First-principles data

According to PBE+D3(BJ), SnTiS4 (space group #164) has a calculated Eg of 0.26 eV.
According to HSE06@PBE, Cs2PbSnCl6 (space group #123) (lattice fixed to that of Cs2PbSnBr6) has a calculated Eg (direct) of 2.684 eV.
At the PET-OMAD-S (machine-learned potential) level, YGaN2 (space group #156) shows an arithmetic mean of the Voigt and Reuss shear moduli of 35.14 GPa, a VRH-averaged elastic modulus E of 96.76 GPa, an elastic modulus C11 of 184.7 GPa, an elastic modulus C12 of 100.2 GPa, an elastic modulus C13 of 107.0 GPa and an elastic modulus C33 of 178.3 GPa.
According to r2SCAN meta-GGA, LaFe3O6 (space group #156) (remark: not the ground state; doubtful: it includes the strain energy of another functional's geometry) has an E_f of -1.80 eV per atom.
According to PBE0@PBE, Al2TeSe (space group #160) has a calculated Eg (direct) of 2.586 eV.
According to PET-OMAD-S (machine-learned potential), In6PAs5 (space group #156) has an E_f of -0.19 eV per atom.
At the MACE-MPA-0 (machine-learned potential) level, Fe7Co (space group #10) (+1.6% biaxial strain parallel to (100)) shows a ΔE vs. the undeformed cell of 7.811 meV/atom and a mean in-plane stress σ∥ (positive = tensile) of 6.493 GPa.
According to rigid-ion Morse (force field), Ruddlesden-Popper Sr2ZrO4 (under 4 GPa pressure) has a bulk modulus of 142 GPa.
At the GFN1-xTB (tight binding) level, GeSi3 (space group #8) ([100] axis strained uniaxially by +0.5%) shows a reciprocal of the direction-averaged inverse hole effective mass of 0.256 m0, a ΔE vs. the undeformed cell of 0.206 meV/atom and a σ_uniaxial (tensile > 0) of 0.577 GPa.
According to HSE06 hybrid DFT, a nanosheet of In2TeSe (+2% in-plane uniaxial strain perpendicular to the shortest lattice vector) has a calculated Eg of 1.83 eV.
According to revPBE, TaReSe4 (space group #187) (under 2 GPa pressure) has a DOS near EF (about ±0.2 eV) of 0.721 states/eV per atom.
At the SevenNet-0 (machine-learned potential) level, Hf2GeSi3 (space group #5) shows a softest optical mode frequency at q = 0 (negative if unstable) of 77.81 cm^-1.
At the GGA-PBEsol level, MnP-type NiSi (space group #62) ([010] axis strained uniaxially by +1%) shows a distance from nickel to the furthest atom in its first coordination sphere of 2.662 Å and a mean strain normal to the load axis of -0.434 %.
At the DFT-LDA level, Sc3InN4 (space group #12) ((001) plane strained biaxially by -3%, remaining dimensions unchanged) shows a reciprocal of the direction-averaged inverse hole effective mass of 0.611 m0.
According to r2SCAN meta-GGA, Mn2AlC2 (space group Cmmm) (on the lattice of Mn2AlB2) has a DOS near EF (about ±0.2 eV) of 0.400 states/eV per atom, a spin polarization ratio near the Fermi energy of -11.14 % and a highest spin moment of any atom of 1.924 μB.
According to vdW-DF2, YMo6S8 (space group #148) has a cell volume per atom of 19.9 A^3/atom.